{"formula": "additional H atom in a-Ta50Si20N30", "case": "averaged over cells, excluding ZPE", "xc": "RPBE on rescaled r²SCAN geometries", "remark": "not checked against measurements; for H in metallic glasses such barriers are mostly above the measured ones; a learned potential made the glass", "energy barrier to permeation per permeating atom measured from gas-phase H2 [eV]": 0.99, "diffusion activation energy [eV]": 1.02}
{"formula": "additional C atom in a-W2C", "case": "one cell, maximum saddle on the easiest long-range path, surrounding W at 1.91, 1.92, 2.10, 2.40 Å, zero-point energy excluded", "xc": "RPBE on rescaled r²SCAN geometries", "remark": "not checked against measurements; exchange with the host's own atoms wasn't searched, and may be easier; for H in metallic glasses such barriers are mostly above the measured ones; a learned potential made the glass", "EP per atom, from diamond [eV]": 2.27, "diffusion activation energy [eV]": 2.55}
{"formula": "additional He atom in a-Ta36Si14N50", "case": "in one cell, at the highest saddle of the easiest endless path, with nearby atoms Si 1.85, N 1.93, N 2.03, Si 2.11, Ta 2.63, Ta 2.69 Å away, without zero-point energy", "xc": "r2SCAN", "remark": "not checked against measurements; for H in metallic glasses such barriers are mostly above the measured ones; a learned potential made the glass", "activation energy of permeation per atom, from He gas [eV]": 2.72}
{"formula": "additional O atom in a-VN", "case": "begun with parallel moments, mean over cells, without zero-point energy", "xc": "RPBE on rescaled PBEsol geometries", "remark": "not checked against measurements; leaves out a cell with no converged saddle; for H in metallic glasses such barriers are mostly above the measured ones; a learned potential made the glass", "permeation activation energy (per atom, referenced to gas-phase triplet O2) [eV]": -0.31}
{"formula": "additional O atom in a-Ti60Ni40", "case": "in one cell, at the highest saddle of the easiest endless path, with nearby atoms Ti 1.90, Ni 1.97, Ti 1.99, Ti 2.07 Å away, without zero-point energy", "xc": "PBEsol on rescaled r²SCAN geometries", "remark": "not checked against measurements; for H in metallic glasses such barriers are mostly above the measured ones; a learned potential made the glass", "permeation activation energy (per atom, referenced to gas-phase triplet O2) [eV]": -3.34, "diffusion activation energy [eV]": 2.46}
{"formula": "additional He atom in a-Ti35Si22N43", "case": "one simulation cell, top saddle of the lowest-energy percolating diffusion path, with Ti at 1.93 Å, Ti at 2.21 Å and N at 2.25 Å, ZPE neglected", "xc": "PBEsol on rescaled r²SCAN geometries", "remark": "not checked against measurements; for H in metallic glasses such barriers are mostly above the measured ones; a learned potential made the glass", "activation energy of permeation per atom, from He gas [eV]": 2.56}
{"formula": "additional O atom in a-TiB2", "case": "one supercell, rate-limiting saddle of the lowest-barrier percolating path, B at 1.45 Å and Ti at 1.95, 2.06 and 2.43 Å nearby, without ZPE", "xc": "r2SCAN", "remark": "not checked against measurements; the glass itself settled at a saddle, which makes this unsure; an unconverged hop may be higher; a lower path may have been missed; for H in metallic glasses such barriers are mostly above the measured ones; a learned potential made the glass", "permeation activation energy (per atom, referenced to gas-phase triplet O2) [eV]": 0.56}
{"formula": "an extra O atom in amorphous Ni55W45", "case": "in one cell, at the highest saddle of the easiest endless path, with nearby atoms W 1.99, W 2.00, W 2.03, Ni 2.28, W 2.39 Å away, without zero-point energy", "xc": "r2SCAN", "remark": "not checked against measurements; for H in metallic glasses such barriers are mostly above the measured ones; a learned potential made the glass", "permeation activation energy (per atom, referenced to gas-phase triplet O2) [eV]": -0.47, "diffusion activation energy [eV]": 1.88}
{"formula": "additional C atom in a-TaC", "case": "in one cell, at the highest saddle of the easiest endless path, with nearby atoms Ta 2.03, Ta 2.04, Ta 2.05, C 2.06, Ta 2.15 Å away, without zero-point energy", "xc": "RPBE on rescaled r²SCAN geometries", "remark": "not checked against measurements; exchange with the host's own atoms wasn't searched, and may be easier; for H in metallic glasses such barriers are mostly above the measured ones; a learned potential made the glass", "EP per atom, from diamond [eV]": 2.69, "diffusion activation energy [eV]": 2.71}
{"formula": "an extra F atom in amorphous TaC", "case": "in one cell, at the highest saddle of the easiest endless path, with nearby atoms Ta 2.13, Ta 2.16, C 2.27, Ta 2.27, C 2.32, Ta 2.34, Ta 2.67 Å away, without zero-point energy", "xc": "PBEsol on rescaled r²SCAN geometries", "remark": "not checked against measurements; for H in metallic glasses such barriers are mostly above the measured ones; a learned potential made the glass", "energy barrier to permeation per permeating atom measured from gas-phase F2 [eV]": -0.75}
{"formula": "an extra O atom in amorphous Ti35Al15N50", "case": "mean over cells, without zero-point energy", "xc": "RPBE on rescaled r²SCAN geometries", "remark": "not checked against measurements; the glass itself settled at a saddle, which makes this unsure; one hop may have a higher saddle; leaves out a cell with no converged saddle; for H in metallic glasses such barriers are mostly above the measured ones; a learned potential made the glass", "permeation activation energy (per atom, referenced to gas-phase triplet O2) [eV]": -1.51}
{"formula": "additional Cl atom in a-Ta50C25N25", "case": "in one cell, at the highest saddle of the easiest endless path, with nearby atoms Ta 2.44, Ta 2.48, C 2.49, Ta 2.51, Ta 2.62, N 2.70, C 2.76, N 2.77, C 2.79, Ta 2.83, Ta 3.00 Å away, without zero-point energy", "xc": "RPBE on rescaled r²SCAN geometries", "remark": "not checked against measurements; for H in metallic glasses such barriers are mostly above the measured ones; a learned potential made the glass", "energy barrier to permeation per permeating atom measured from gas-phase Cl2 [eV]": 4.47}
{"formula": "additional C atom in a-Al60Ti40", "case": "in one cell, at the highest saddle of the easiest endless path, with nearby atoms Al 1.94, Ti 2.01, Ti 2.01, Ti 2.07, Al 2.13 Å away, without zero-point energy", "xc": "PBEsol on rescaled r²SCAN geometries", "remark": "not checked against measurements; for H in metallic glasses such barriers are mostly above the measured ones; a learned potential made the glass", "EP per atom, from diamond [eV]": 0.93, "diffusion activation energy [eV]": 2.04}
{"formula": "an extra B atom in amorphous W2N", "case": "in one cell, at the highest saddle of the easiest endless path, with nearby atoms W 2.03, W 2.11, N 2.31, W 2.41, W 2.53 Å away, without zero-point energy", "xc": "r2SCAN", "remark": "not checked against measurements; a cell of the glass isn't fully settled; the settled glass's own saddles weren't calculated, which makes the barrier unsure; for H in metallic glasses such barriers are mostly above the measured ones; a learned potential made the glass", "activation energy of permeation per atom, relative to α-rhombohedral B [eV]": 1.33, "diffusion activation energy [eV]": 2.41}
{"formula": "additional F atom in a-Ti42C17N41", "case": "one structural model, bottleneck (highest saddle) of the easiest percolating pathway, distances to Ti: 1.99, 2.03, 2.50 Å, zero-point energy neglected", "xc": "PBEsol on rescaled r²SCAN geometries", "remark": "not checked against measurements; a cell of the glass isn't fully settled; the settled glass's own saddles weren't calculated, which makes the barrier unsure; for H in metallic glasses such barriers are mostly above the measured ones; a learned potential made the glass", "energy barrier to permeation per permeating atom measured from gas-phase F2 [eV]": -1.22}
{"formula": "an extra N atom in amorphous Ta50N32O18", "case": "in one cell, at the highest saddle of the easiest endless path, with nearby atoms Ta 1.98, Ta 2.03, Ta 2.08, Ta 2.13 Å away, without zero-point energy", "xc": "RPBE on rescaled r²SCAN geometries", "remark": "not checked against measurements; an unconverged hop may be higher; exchange with the host's own atoms wasn't searched, and may be easier; for H in metallic glasses such barriers are mostly above the measured ones; a learned potential made the glass", "energy barrier to permeation per permeating atom measured from gas-phase N2 [eV]": 0.53}
{"formula": "additional Cl atom in a-Al60Ti40", "case": "in one cell, at the highest saddle of the easiest endless path, with nearby atoms Ti 2.29, Ti 2.30, Ti 2.32, Al 2.39, Al 2.40 Å away, without zero-point energy", "xc": "RPBE on rescaled r²SCAN geometries", "remark": "not checked against measurements; the chain of hops may not join up in DFT; for H in metallic glasses such barriers are mostly above the measured ones; a learned potential made the glass", "energy barrier to permeation per permeating atom measured from gas-phase Cl2 [eV]": 1.73}
{"formula": "an extra C atom in amorphous Ti47N33O20", "case": "in one cell, at the highest saddle of the easiest endless path, with nearby atoms N 1.83, Ti 1.95, Ti 1.96, Ti 2.11, Ti 2.13 Å away, without zero-point energy", "xc": "RPBE on rescaled r²SCAN geometries", "remark": "not checked against measurements; an unconverged hop may be higher; the chain of hops may not join up in DFT; for H in metallic glasses such barriers are mostly above the measured ones; a learned potential made the glass", "EP per atom, from diamond [eV]": 3.17}
{"formula": "an extra Cl atom in amorphous Ta4N", "case": "mean over cells, without zero-point energy", "xc": "PBEsol on rescaled r²SCAN geometries", "remark": "not checked against measurements; for H in metallic glasses such barriers are mostly above the measured ones; a learned potential made the glass", "energy barrier to permeation per permeating atom measured from gas-phase Cl2 [eV]": 2.15}
{"formula": "additional Br atom in a-Ta36Si14N50", "case": "averaged over cells, excluding ZPE", "xc": "r2SCAN", "remark": "not checked against measurements; one hop may have a higher saddle; an unconverged hop may be higher; leaves out a cell with no converged saddle; for H in metallic glasses such barriers are mostly above the measured ones; a learned potential made the glass", "energy barrier to permeation per permeating atom measured from gas-phase Br2 [eV]": 4.24}